Computed values

Calculations on Cd4Zn3S4Se3 in R3m with HSE06 hybrid DFT yield a computed widest gap near the Fermi level of 1.733 eV and a computed gap between filled and empty levels of 1.733 eV.
With CAM-B3LYP, we obtain for ordered Cd0.75Hg0.25S in Amm2 a computed band gap of 4.29 eV.
With SevenNet-0 (machine-learned potential), we obtain for Sc on the Hf site (Sc(Hf)) in V2TaHfGe2 in P4mm (sublattice concentration 1/4) a substitution energy of -0.14 eV.
With DFT-LDA, we obtain for Li substituting for In in α′-Ag3In in Pm-3m (1 in 8) (remark: doubtful: it includes the strain energy of another functional's geometry) a substitution energy of -0.57 eV.